First-principles data

With r2SCAN-D4/SMD//B3LYP-D4, we obtain for the aqueous cleavage of the In-O bond of In(OH)2(H2O)-OGa(OH)2(H2O) (a cluster model of an oxide of In, Ga, Zn or Sn, such as IGZO or ITO) by H2O2 (keeping its O-O bond) (3 additional explicit water molecules, 1 M etchant, pathway in which the metal first binds the incoming group) (remark: this method missed its lab check; includes the metal's uptake of water; the metal may hold too few waters; forms with a further bridge, which can be much lower, were left out) a reactant-complex free energy at 25 °C, referenced to the free reactants of -59.1 kJ/mol and a TS3 free energy vs. free reactants (In-O bond rupture, 25 °C) of -21.9 kJ/mol.
Calculations on NH$_3$-mediated Sn–O bond hydrolysis in Sn(OH)$_3$–OSn(OH)$_3$ (SnO$_2$ cluster model) in water (reactants plus 3 explicit H2O, etchant conc. 1 M, hydrolysis route) with r2SCAN-D4/SMD//B3LYP-D4 (remark: this method missed its lab check; includes the metal's uptake of water; the metal may hold too few waters; forms with a further bridge, which can be much lower, were left out) yield a reactant-complex free energy at 25 °C, referenced to the free reactants of -142.8 kJ/mol, a ΔG(separated reactants → TS) at 25 °C for Sn–O rupture of -94.7 kJ/mol and a Gibbs energy ΔG of the post-reactive complex relative to the reactants at infinite separation (25 °C) of -99.5 kJ/mol.
Calculations on the breaking of the Si-O bond in a cluster model of SiO$_2$, Si(OH)$_3$-OSi(OH)$_3$, on reaction with HF in the aqueous phase (1 explicit waters beyond the reactants, c(etchant) = 1 mol/L, associative) with ωB97M-V/SMD//B3LYP-D4 (remark: this method missed its lab check) yield a reactant-complex free energy at 25 °C, referenced to the free reactants of 19.4 kJ/mol, a G$_{rel}$ of the Si–F bond-forming, H-transfer transition state TS1 (25 °C, zero at separated reactants) of 65.9 kJ/mol, a relative free energy ΔG of the adduct IM1 at 25 °C (separated reactants taken as zero) of 37.2 kJ/mol, a ΔG‡(TS2, H transfer) measured from the separated reactants at 25 °C of 37.8 kJ/mol, a ΔG of the second intermediate vs. separated reactants (adduct, 25 °C) of 21.4 kJ/mol and a TS3 Gibbs energy vs. free reactants (2 H transfers, 25 °C) of 58.8 kJ/mol.
Calculations on the aqueous cleavage of the Si-Si bond of SiH-Si at a corner of a ten-atom cage cut from silicon and capped with H, as on a (111) face (a cluster model of silicon) by water (helped by H3PO4) (associative attack at 1 molar etchant, with 3 more water molecules included explicitly) with LC-ωPBE-D3(BJ)/SMD//B3LYP-D4 (remark: this method missed its lab check) yield a reactant-complex free energy at 25 °C, referenced to the free reactants of 24.3 kJ/mol, a G$_{rel}$ of the Si–O bond-forming, H-transfer transition state TS1 (25 °C, zero at separated reactants) of 173.2 kJ/mol, a relative free energy ΔG of the adduct IM1 at 25 °C (separated reactants taken as zero) of 155.3 kJ/mol, a relative free energy of the bond-cleaved second intermediate bearing a new group on its center (25 °C, sum of isolated reactants set to zero) of 151.5 kJ/mol and a Gibbs energy ΔG of the post-reactive complex relative to the reactants at infinite separation (25 °C) of -0.1 kJ/mol.
With ωB97M-V/SMD//B3LYP-D4, we obtain for the aqueous SiH$_2$(SiH$_3$)-H + NH$_2$O⁻ reaction (Si-H cleavage, Si cluster model) (associative attack at 1 molar etchant, with 3 more water molecules included explicitly) (remark: this method missed its lab check) a reactant-complex free energy at 25 °C, referenced to the free reactants of 19.9 kJ/mol, a relative Gibbs energy of TS1 (Si-O formation, 25 °C, separated reactants taken as zero) of 32.4 kJ/mol, a Gibbs free energy of the intermediate (adduct) relative to the separated reactants at 25 °C of 6.7 kJ/mol, a Gibbs free energy ΔG at 25 °C of the second transition state, in which the Si–H bond breaks and hydrogen is transferred, referenced to infinitely separated reactants of 67.2 kJ/mol and a Gibbs energy ΔG of the post-reactive complex relative to the reactants at infinite separation (25 °C) of -57.0 kJ/mol.
Calculations on the aqueous cleavage of the Si-O bond of SiF3-OSiH3 (a cluster model of SiO2) by water (2 further explicit waters, in pure water, associative path) with LC-ωPBE-D3(BJ)/SMD//B3LYP-D4 (remark: this method missed its lab check) yield a reactant-complex free energy at 25 °C, referenced to the free reactants of 24.0 kJ/mol, a relative free energy ΔG of the adduct IM1 at 25 °C (separated reactants taken as zero) of 6.6 kJ/mol, a ΔG‡(TS2, H transfer) measured from the separated reactants at 25 °C of 28.9 kJ/mol, a ΔG of the second intermediate vs. separated reactants (adduct, 25 °C) of 14.9 kJ/mol, a relative Gibbs energy of the third transition state (hydrogen transfer, 25 °C, separated reactants = 0) of 25.9 kJ/mol and a G$_{rel}$ of the 3rd intermediate (adduct, T = 25 °C, zero at isolated reactants) of 26.9 kJ/mol.
With LC-ωPBE-D3(BJ)/SMD//B3LYP-D4, we obtain for the aqueous reaction between the NH$_2$O⁻ anion and Si(OH)F$_2$-CH$_2$SiH$_3$ (a cluster analogue of SiC or SiCO) that breaks the Si–C linkage (associative attack at 1 molar etchant, with 3 more water molecules included explicitly) (remark: this method missed its lab check) a reactant-complex free energy at 25 °C, referenced to the free reactants of -36.0 kJ/mol, a Gibbs energy of the first transition state relative to the separated reactants (2 Si-O bonds form and H transfer, 25 °C) of 66.3 kJ/mol, a Gibbs free energy of the intermediate (adduct) relative to the separated reactants at 25 °C of 11.0 kJ/mol, a ΔG of TS2 vs. separated reactants (Si–C cleavage + H transfer, 25 °C) of 78.1 kJ/mol and a Gibbs energy ΔG of the post-reactive complex relative to the reactants at infinite separation (25 °C) of -115.7 kJ/mol.
With PBE0-D3(BJ)/SMD//B3LYP-D4, we obtain for the breaking of the Si-N bond of the SiN_x model cluster Si(NH$_2$)$_2$(OH)-N(SiH$_3$)$_2$ by the H$_3$PO$_4$/H$_3$O⁺ pair in water (associative reaction path, 1 M etchant as a preformed complex, 3 added explicit waters) (remark: this method missed its lab check) a reactant-complex free energy at 25 °C, referenced to the free reactants of -27.0 kJ/mol, a relative free energy ΔG of the adduct IM1 at 25 °C (separated reactants taken as zero) of -35.9 kJ/mol, a ΔG‡(TS2, H transfer) measured from the separated reactants at 25 °C of -34.1 kJ/mol, a ΔG of the second intermediate vs. separated reactants (adduct, 25 °C) of -74.8 kJ/mol, a ΔG(25 °C) for separated reactants → TS3 (H transfer accompanying Si–O formation) of -44.6 kJ/mol and a G$_{rel}$ of the 3rd intermediate (adduct, T = 25 °C, zero at isolated reactants) of -56.9 kJ/mol.
Calculations on Si-Si cleavage by OH⁻(aq) in SiGe modeled as the Si(OH)$_3$-Si(SiH$_3$)(GeH$_3$)$_2$ cluster (associative attack at 1 molar etchant, with 3 more water molecules included explicitly) with PBE0-D3(BJ)/SMD//B3LYP-D4 (remark: this method missed its lab check) yield a reactant-complex free energy at 25 °C, referenced to the free reactants of -22.7 kJ/mol, a G$_{rel}$ of the Si–O bond-forming, H-transfer transition state TS1 (25 °C, zero at separated reactants) of 39.6 kJ/mol, a relative free energy ΔG of the adduct IM1 at 25 °C (separated reactants taken as zero) of 13.4 kJ/mol, a relative free energy of the bond-cleaved second intermediate bearing a new group on its center (25 °C, sum of isolated reactants set to zero) of -47.1 kJ/mol, a relative Gibbs energy of the third transition state (hydrogen transfer, 25 °C, separated reactants = 0) of -26.5 kJ/mol and a Gibbs energy ΔG of the post-reactive complex relative to the reactants at infinite separation (25 °C) of -86.5 kJ/mol.
Calculations on the aqueous cleavage of the Si-F bond of Si(OH)3-F by OH⁻ (1 further explicit water, etchant at 1 mol/L, associative path) with ωB97M-V/SMD//B3LYP-D4 (remark: this method missed its lab check; with so few waters the separated reactants lie too high, so the etchant seems too reactive) yield a reactant-complex free energy at 25 °C, referenced to the free reactants of -39.9 kJ/mol, a G$_{rel}$ of the Si–O bond-forming, H-transfer transition state TS1 (25 °C, zero at separated reactants) of 5.7 kJ/mol, a Gibbs free energy of the intermediate (adduct) relative to the separated reactants at 25 °C of -49.8 kJ/mol, a Gibbs energy of the Si–F cleavage transition state (TS2) at 25 °C measured from the reactants at infinite separation of -38.4 kJ/mol and a Gibbs energy ΔG of the post-reactive complex relative to the reactants at infinite separation (25 °C) of -52.9 kJ/mol.
With LC-ωPBE-D3(BJ)/SMD//B3LYP-D4, we obtain for the oxalic-acid wet-etch step that breaks the Zn-O bond of Zn(OH)(H$_2$O)$_2$-OGa(OH)$_2$(H$_2$O) in water (cluster model of an IGZO- or ITO-type oxide of In, Ga, Zn or Sn) (3 additional explicit water molecules, 1 M etchant, pathway in which the metal first binds the incoming group) (remark: this method missed its lab check; includes the metal's uptake of water; the metal may hold too few waters; forms with a further bridge, which can be much lower, were left out) a reactant-complex free energy at 25 °C, referenced to the free reactants of -58.5 kJ/mol, a free-energy difference at 25 °C (first intermediate, with the bond intact and a non-water entering group attached to the metal, minus separated reactants) of -63.2 kJ/mol, a ΔG of TS2 vs. separated reactants (Zn–O formation, 25 °C) of -45.8 kJ/mol, a second-intermediate free energy referenced to the free reactants (bond not yet broken, entering group other than water bonded to the metal, 25 °C) of -67.5 kJ/mol and a TS3 free energy vs. free reactants (Zn-O bond rupture, 25 °C) of -40.9 kJ/mol.
Calculations on the breaking of the Ge-Si bond in a cluster model of SiGe, GeH$_2$F-SiH$_3$, on reaction with HF in the aqueous phase (explicit solvation by 3 extra waters, 1 molar etchant, direct channel, not via an adduct) with ωB97M-V/C-PCM//B3LYP-D4 (remark: this method missed its lab check) yield a reactant-complex free energy at 25 °C, referenced to the free reactants of 21.7 kJ/mol, a Gibbs free energy of the transition state (Ge–F formation, Ge–Si cleavage, 3 H transfers) relative to the separated reactants at 25 °C of 174.3 kJ/mol and a Gibbs energy ΔG of the post-reactive complex relative to the reactants at infinite separation (25 °C) of -2.8 kJ/mol.
Calculations on aqueous Al-N scission with F⁻ as the etching species (Al(NH$_2$)$_2$(NH$_3$)-NHAl(NH$_2$)$_2$(NH$_3$) cluster for AlN) (3 additional explicit water molecules, 1 M etchant, pathway in which the metal first binds the incoming group) with r2SCAN-D4/SMD//B3LYP-D4 (remark: this method missed its lab check; includes the metal's uptake of water; the metal may hold too few waters; forms with a further bridge, which can be much lower, were left out) yield a reactant-complex free energy at 25 °C, referenced to the free reactants of -129.3 kJ/mol, a relative Gibbs energy of TS1 (Al-F formation, 25 °C, separated reactants taken as zero) of -65.4 kJ/mol, a free-energy difference at 25 °C (first intermediate, with the bond intact and a non-water entering group attached to the metal, minus separated reactants) of -127.9 kJ/mol, a ΔG‡(TS2, H transfer) measured from the separated reactants at 25 °C of -100.9 kJ/mol, a second-intermediate free energy referenced to the free reactants (bond not yet broken, entering group other than water bonded to the metal, 25 °C) of -111.9 kJ/mol and a TS3 free energy vs. free reactants (Al-N bond rupture, 25 °C) of -89.3 kJ/mol.
Calculations on the aqueous cleavage of the Hf-O bond of Hf(OH)3-OZr(OH)3 (a cluster model of doped or mixed HfO2) by H3PO4 (3 further explicit waters, etchant at 1 mol/L, a path on which the metal first binds the new group) with LC-ωPBE-D3(BJ)/SMD//B3LYP-D4 (remark: this method missed its lab check; includes the metal's uptake of water; the metal may hold too few waters; forms with a further bridge, which can be much lower, were left out) yield a reactant-complex free energy at 25 °C, referenced to the free reactants of -97.9 kJ/mol, a relative Gibbs energy of TS1 (Hf-O formation, 25 °C, separated reactants taken as zero) of -91.1 kJ/mol, a free-energy difference at 25 °C (first intermediate, with the bond intact and a non-water entering group attached to the metal, minus separated reactants) of -148.6 kJ/mol, a second-intermediate free energy referenced to the free reactants (bond not yet broken, entering group other than water bonded to the metal, 25 °C) of -110.7 kJ/mol, a TS3 free energy vs. free reactants (Hf-O bond rupture, 25 °C) of -94.1 kJ/mol and a Gibbs energy ΔG of the post-reactive complex relative to the reactants at infinite separation (25 °C) of -124.4 kJ/mol.
With LC-ωPBE-D3(BJ)/SMD//B3LYP-D4, we obtain for the aqueous cleavage of the B-O bond of B(OH)2-OSi(OH)3 (a cluster model of borosilicate glass) by OH⁻ (1 further explicit water, etchant at 1 mol/L, associative path) (remark: this method missed its lab check; with so few waters the separated reactants lie too high, so the etchant seems too reactive) a reactant-complex free energy at 25 °C, referenced to the free reactants of -40.3 kJ/mol, a relative Gibbs free energy of TS1 (B-O bond forming and 2 H transfers, 25 °C, separated reactants set to zero) of -10.5 kJ/mol, a Gibbs free energy of the intermediate (adduct) relative to the separated reactants at 25 °C of -51.8 kJ/mol, a Gibbs energy of the B–O cleavage transition state (TS2) at 25 °C measured from the reactants at infinite separation of 2.1 kJ/mol and a Gibbs energy ΔG of the post-reactive complex relative to the reactants at infinite separation (25 °C) of -48.0 kJ/mol.
Calculations on the aqueous cleavage of the Si-H bond of SiH(SiH3)2-H (a cluster model of silicon) by HF (6 further explicit waters, etchant at 1 mol/L, associative path) with ωB97M-V/C-PCM//B3LYP-D4 (remark: this method missed its lab check) yield a reactant-complex free energy at 25 °C, referenced to the free reactants of 39.1 kJ/mol, a relative Gibbs free energy of TS1 (Si-F bond forming and 2 H transfers, 25 °C, separated reactants set to zero) of 90.7 kJ/mol, a Gibbs free energy of the intermediate (adduct) relative to the separated reactants at 25 °C of 84.4 kJ/mol, a Gibbs free energy ΔG at 25 °C of the second transition state, in which the Si–H bond breaks and hydrogen is transferred, referenced to infinitely separated reactants of 92.2 kJ/mol and a Gibbs energy ΔG of the post-reactive complex relative to the reactants at infinite separation (25 °C) of -29.1 kJ/mol.